Simulation summary

crystal  system  functional  remark  result
splitting of SiHCH3* into co-products CH3* and SiH* on the (0001) face of ruthenium  -  RPBE//rev-vdW-DF2  not checked against measurements; a bond is so stretched that an adsorbate may be little more than its pieces  reaction energy with each species adsorbed separately 0.73 eV
reaction Mo(PhEt)* → Mo(cyclo[C(CHCH3)CHCHCHCHCH])* + H* on Mo(110)  PhEt: ethylbenzene  optB88-vdW//rev-vdW-DF2  this method puts whole depositions too far uphill  reaction energy with each species adsorbed separately -0.40 eV
amorphous TiO2 surface with an OH density of 4.1 nm⁻²  reaction O-[C4H12NSi]* + Ti(NMe2)4 → O-Ti(NMe2)3* + [C4H12NSi]NMe2* (Ti(NMe2)4 = tetrakis(dimethylamido)titanium) at a full inhibitor layer of bis(dimethylamino)dimethylsilane (bound by SiMe2(NMe2)2 + H* → SiC4H12N* + C2H7N; 2.0 per nm²), less one molecule per cell,, supercell area of 1.46 nm²  rev-vdW-DF2//r²SCAN+rVV10  not checked against measurements; one patch of a glass that a learned potential made  adsorbed-product state energy with respect to the isolated reactants -0.84 eV
the reaction Cu(Me-amd)* → Cu(CH3NC(CH3)NCH2)* + H* on Cu(111)  Me-amd: N,N'-dimethylacetamidinate  r²SCAN+rVV10//rev-vdW-DF2  this method puts whole depositions too far uphill  reaction energy with each species adsorbed separately 0.45 eV